| Crystal | Symmetry | Method | Crystallographic density D_x [g/cm³] | Average nearest-neighbor distance ⟨d_NN⟩ [angstrom] | Lattice parameter along the a axis [angstrom] | Unit cell dimension b [angstrom] | Lattice constant c [angstrom] | Lattice parameter β (conventional cell) [deg] |
|---|---|---|---|---|---|---|---|---|
| monoclinic Sn-Cu-In compound Sn2CuIn2 | C2/m | GGA-PBEsol | 7.698 | 2.825 | 4.401 | 4.377 | 11.89 | 91.48 |